DFT results

orthorhombic PdLa2As(001) (Cmcm, orthorhombic) (8.7 Å film) was studied in HSE06, where its computed band gap equals 0.0 eV. Within rev-vdW-DF2, ZrWS3Se (Pm) is found to have a density of states within about 0.4 eV of the Fermi level of 0.512 states/eV per atom. Within MACE-MPA-0 (machine-learned potential), a neutral Ag interstitial in Ca5Ag3 (Fmmm) (32-atom cell, Ag-rich) is found to have a formation energy of 0.4 eV. Within r2SCAN+rVV10, rhombohedral Y2Se3(10-11) (R-3c, rhombohedral) (11.7 Å film) (remark: doubtful: it includes the strain energy of another functional's geometry) is found to have a surface energy of 1.0 J/m². monoclinic Zn2SnMgO4(010) (Cm, monoclinic) (5.0 Å film) was studied in SG4, where its electron affinity equals 2.5 eV. Cr at the Fe position in cubic FeCu3Se4 (P-43m, cubic) (1 in 4) was studied in PBEsol, where its substitution energy equals -0.7 eV. tetragonal CuNi2(001) (I41/amd, tetragonal) (20.9 Å film) was studied in HISS, where its density of states within about 0.2 eV of the Fermi level equals 0.186 states/eV per atom, its spin polarisation near the Fermi level equals 21.28 % and its largest spin moment on one atom equals 0.956 μB. Within HSEsol, W at the Y position in rhombohedral Y3LaCa3Te8 (R-3m, rhombohedral) (1 in 6) is found to have a density of states within about 0.4 eV of the Fermi level of 0.278 states/eV per atom. Cd at the Ti position (site 1 of 2) in gamma-Ti3O5 (1 in 12) was studied in GFN1-xTB (tight binding), where its density of states within about 0.4 eV of the Fermi level equals 1.404 states/eV per atom. Within OFR2, Ba2Ga3Al (Fmmm) is found to have a density of states within about 0.4 eV of the Fermi level of 0.601 states/eV per atom. A (100)-oriented film of VCaO3 (about 8 Å thick, with Se for the outermost O) was studied in PBEsol, where its net magnetic moment equals 0.1 μB per atom. Hg at the Ga position in cubic Ga2Sc6N (Fm-3m, cubic) (1 in 8) was studied in PET-MAD-S 1.6 (machine-learned potential), where its substitution energy equals 0.3 eV. Within HISS, a 2D form of orthorhombic ordered InSe0.5S0.5 (Pmn21, orthorhombic) (1 layer) is found to have an ionization potential of 7.0 eV. Within HSE06, Sn at the Bi position in rhombohedral Bi2Sr3 (R-3c, rhombohedral) (1 in 12) is found to have a computed widest gap near the Fermi level of 0.458 eV, a computed gap between filled and empty levels of 0.458 eV, a net spin moment of the cell of 1 μB and a largest spin moment on one atom of 0.391 μB. Within N12, tetragonal Ir5Sc4Y(110) (P4/mmm, tetragonal) (9.1 Å film) (remark: doubtful: it includes the strain energy of another functional's geometry) is found to have a surface energy of 2.0 J/m². Within MACE-MPA-0 (machine-learned potential), tetragonal Ga2Zn2Sc (I4/mmm, tetragonal) is found to have a bulk modulus of 76 GPa.